{"formula": "trigonal AlCrV", "sg": "P3m1", "xc": "r2SCAN", "unscreened free-electron (Drude) plasma energy [eV]": 2.59, "minimum unscreened plasma energy over polarizations [eV]": 2.53, "lowest plasmon energy ħω_pl [eV]": 18.83, "solar absorptance at zero transmittance [%]": 46, "luminous transmittance T_lum for a 10 nm thin film [%]": 16, "hyperbolic window width [eV]": 0.00}
{"formula": "BaNi4Sb12", "sg": "Im-3", "xc": "r2SCAN", "unscreened free-electron (Drude) plasma energy [eV]": 3.90, "lowest plasmon energy ħω_pl [eV]": 14.80, "solar absorptance at zero transmittance [%]": 39, "luminous transmittance T_lum for a 10 nm thin film [%]": 18, "mean imaginary part of the interband dielectric function from 800 to 2500 nm": 36}
{"formula": "rhombohedral Zn12Cu5Y2", "sg": "R-3m", "xc": "r2SCAN", "unscreened free-electron (Drude) plasma energy [eV]": 4.65, "minimum unscreened plasma energy over polarizations [eV]": 4.33, "lowest plasmon energy ħω_pl [eV]": 12.80, "LSPR quality factor −ε′/ε″ (λ = 633 nm)": 1.1, "solar absorptance at zero transmittance [%]": 30, "luminous transmittance T_lum for a 10 nm thin film [%]": 38}
{"formula": "NbAlB", "sg": "Cmcm", "xc": "r2SCAN", "unscreened free-electron (Drude) plasma energy [eV]": 4.75, "minimum unscreened plasma energy over polarizations [eV]": 2.62, "lowest plasmon energy ħω_pl [eV]": 20.45, "solar absorptance at zero transmittance [%]": 50, "luminous transmittance T_lum for a 10 nm thin film [%]": 24, "hyperbolic window width [eV]": 0.14}
{"formula": "orthorhombic PdSc2S", "sg": "Cmcm", "xc": "r2SCAN", "unscreened free-electron (Drude) plasma energy [eV]": 3.90, "minimum unscreened plasma energy over polarizations [eV]": 1.83, "lowest plasmon energy ħω_pl [eV]": 11.70, "LSPR quality factor −ε′/ε″ (λ = 633 nm)": 0.13, "solar absorptance at zero transmittance [%]": 48, "luminous transmittance T_lum for a 10 nm thin film [%]": 45}
{"formula": "monoclinic MoCaB3", "sg": "P21/m", "xc": "r2SCAN", "unscreened free-electron (Drude) plasma energy [eV]": 3.18, "minimum unscreened plasma energy over polarizations [eV]": 2.58, "lowest plasmon energy ħω_pl [eV]": 19.32, "solar absorptance at zero transmittance [%]": 47, "luminous transmittance T_lum for a 10 nm thin film [%]": 25, "hyperbolic window width [eV]": 0.00}
{"formula": "orthorhombic AgIr5Sc6", "sg": "Immm", "xc": "r2SCAN", "unscreened free-electron (Drude) plasma energy [eV]": 3.80, "minimum unscreened plasma energy over polarizations [eV]": 2.91, "lowest plasmon energy ħω_pl [eV]": 12.60, "LSPR quality factor −ε′/ε″ (λ = 633 nm)": 0.55, "solar absorptance at zero transmittance [%]": 39, "luminous transmittance T_lum for a 10 nm thin film [%]": 41}
{"formula": "monoclinic PtMg3Sr", "sg": "P21/m", "xc": "r2SCAN", "unscreened free-electron (Drude) plasma energy [eV]": 4.24, "minimum unscreened plasma energy over polarizations [eV]": 3.70, "lowest plasmon energy ħω_pl [eV]": 8.73, "LSPR quality factor −ε′/ε″ (λ = 633 nm)": 1.0, "solar absorptance at zero transmittance [%]": 27, "luminous transmittance T_lum for a 10 nm thin film [%]": 37}